Computed values

| formula | symmetry | functional | remark | volume [Å³/atom] |
|---|---|---|---|---|
| Ni3O8 | R-3, rhombohedral | DFT-PBEsol | not the ground state | 8.9 |